Compound & Space group & System & Theory & Remark & Surface energy σ [J/m²] \\
\hline
CoHfSi & Pnma & (001) face, 3.5 Å thick film & r2SCAN & - & 2.6 \\
ZnPd$_{2}$CoSc$_{4}$ & R$\bar{3}$m & (10$\bar{1}$0) face, 6.6 Å thick film & r2SCAN+rVV10 & - & 1.8 \\
VGe2 & I4/mmm & (100) surface, 6.5 Å film & HSE06 & doubtful: it includes the strain energy of another functional's geometry & 1.8 \\
GaZn$_{2}$AgO$_{4}$ & I$\bar{4}$2m & (100) face, 9.6 Å thick film & SevenNet-0 (machine-learned potential) & - & 1.0 \\
Cu2GeSeTe2 & Imm2 & (100) surface, 8.5 Å film & SCAN+rVV10 & doubtful: it includes the strain energy of another functional's geometry & 0.5 \\
CdCu$_{2}$SiS$_{3}$Se & Cm & (010) face, 15.5 Å thick film & r2SCAN & - & 0.6 \\
GaBa & P6$_{3}$/mmc & (11$\bar{2}$0) face, 8.4 Å thick film & HSEsol & doubtful: it includes the strain energy of another functional's geometry & 0.6 \\
Ga3Al2P4Sb & Imm2 & (010) surface, 7.9 Å film & HSE06 & - & 0.8 \\
La$_{5}$As$_{4}$S & I4/mmm & (110) face, 6.1 Å thick film & PET-OMat-S (machine-learned potential) & - & 0.6 \\
SnAu & Pm-3m & (110) surface, 14.8 Å film & HSE06 & doubtful: it includes the strain energy of another functional's geometry & 0.4 \\
Y2NiIn & P4/mmm & (110) surface, 12.0 Å film & PBEsol & - & 1.1 \\
IrBa & P6$_{3}$/mmc & (11$\bar{2}$0) face, 10.5 Å thick film & HSE06 & doubtful: it includes the strain energy of another functional's geometry & 0.7 \\
ordered Mg$_{0.4}$Zn$_{0.6}$Se$_{0.8}$Te$_{0.2}$ & R3m & (11$\bar{2}$0) face, 8.2 Å thick film & SevenNet-l3i5 (machine-learned potential) & - & 0.3 \\
NaCl-type SnAs & - & (110) face, 16.2 Å thick film & LDA & doubtful: it includes the strain energy of another functional's geometry & 0.8 \\
TiZrN & Pmmn & (100) face, 9.5 Å thick film & HISS & doubtful: it includes the strain energy of another functional's geometry & 2.6 \\
Ga$_{2}$Ir$_{3}$La$_{3}$ & Cmcm & (010) face, 11.8 Å thick film & r2SCAN+D3(BJ) & - & 1.1 \\
AlPtCa & Pnma & (100) face, 10.6 Å thick film & PBEsol & - & 1.3 \\
In$_{2}$CaSr$_{2}$As$_{4}$ & C2/m & (010) face, 8.5 Å thick film & MACE-MPA-0 (machine-learned potential) & - & 0.6 \\
IrZrAs & P$\bar{6}$2m & (10$\bar{1}$0) face, 5.7 Å thick film & PET-MAD-S 1.6 (machine-learned potential) & doubtful: the cells may differ in a second way, such as a distortion that only some of them made, so their differences needn't come from the stated change & 1.9 \\
PtPd3 & I4/mmm & (100) surface, 5.8 Å film & PET-OMAD-S (machine-learned potential) & - & 1.9 \\
Ta3Mn & P4/mmm & (110) surface, 4.4 Å film & BEEF-vdW & doubtful: it includes the strain energy of another functional's geometry & 2.7 \\
MgZn2-type Ru$_{2}$Y & - & (10$\bar{1}$0) face, 13.5 Å thick film & PET-OMat-S (machine-learned potential) & - & 1.6 \\
InHgCsCl$_{6}$ & P312 & (11$\bar{2}$0) face, 6.8 Å thick film & HISS & doubtful: it includes the strain energy of another functional's geometry & 0.1 \\
Al$_{6}$IrSi$_{2}$ & P$\bar{6}$2m & (10$\bar{1}$0) face, 5.8 Å thick film & mBEEF & doubtful: it includes the strain energy of another functional's geometry & 0.9 \\